The reaction Ga(CH3)3(g) + H* → Ga(CH3)2* + CH4(g) (exchange with a surface group; the two bonds swap partners) at a surface Si atom on H-covered Si(001)-2×1 (2.36 nm² cell) was studied in r2SCAN+rVV10, where its TS bond length of the new Ga-Si bond equals 2.69 Å, its TS bond length of the new C-H bond equals 1.57 Å, its saddle-point distance R(Ga···C) of the bond broken in the reaction equals 2.18 Å, its saddle-point distance R(Si···H) of the bond broken in the reaction equals 1.86 Å and its TS imaginary frequency (lower bound) equals 1146 cm^-1.